First-principles data

| Compound | System | Functional | Remark | Result |
|---|---|---|---|---|
| SiH3CH3 adsorbed on the mixed cobalt/silicon-terminated (100) face of CoSi already covered with 8.5 chlorine atoms per square nanometer | A = 1.17 nm² | rev-vdW-DF2 | the surface itself rearranges | net Bader charge of the adsorbate 0.01 e; adsorption-induced work function change 0.03 eV; harmonic ν_max of the adsorbate 3029 1/cm |
| CH3CHI on I-precovered Rh(111) (5.0 I/nm²) | A = 1.01 nm² | rev-vdW-DF2 | - | net Bader charge of the adsorbate -0.06 e; adsorption-induced work function change -0.07 eV; harmonic ν_max of the adsorbate 3015 1/cm |
| atomic H on Me-amd-precovered (1.9 nm⁻²) Ru(0001) | 1.59 nm² cell, Me-amd: N,N'-dimethylacetamidinate | rev-vdW-DF2 | - | net Bader charge of the adsorbate -0.28 e; adsorption-induced work function change 0.18 eV; harmonic ν_max of the adsorbate 1080 1/cm |
| SiH2(NHtBu)2 adsorbed on Si(111), with one Cl on each top Si atom | coverage 0.65 per nm², intact | r²SCAN+rVV10 | - | net Bader charge of the adsorbate 0.03 e; ΔE_vac on adsorption 0.08 eV |
| hexafluorobutadiene adsorbed on bare wurtzite ZnO(10-10) | intact molecule, surface coverage 0.75 nm^-2 | r²SCAN+rVV10 | a bond of the surface opens | net Bader charge of the adsorbate -0.04 e; ΔE_vac on adsorption 0.48 eV |
| WF6 on unpassivated TaC(100) | intact molecule, surface coverage 0.78 nm^-2 | r²SCAN+rVV10 | - | net Bader charge of the adsorbate -1.39 e; work function change upon adsorption 1.42 eV |
| Cu(vtms) adsorbed on Al/Cu-terminated θ-CuAl2(101) | vtms: vinyltrimethylsilane, SiC5H12 | rev-vdW-DF2 | - | net Bader charge of the adsorbate -1.64 e; work function change upon adsorption at one adsorbate per 1.41 nm² -0.30 eV; harmonic ν_max of the adsorbate 3013 1/cm |
| atomic H adsorbed on Ru/Si-terminated CsCl-type RuSi(110) precovered with 10.3 Si per nm² | 0.97 nm² cell | rev-vdW-DF2 | - | net Bader charge of the adsorbate -0.60 e; adsorption-induced work function change -0.09 eV; harmonic ν_max of the adsorbate 2055 1/cm |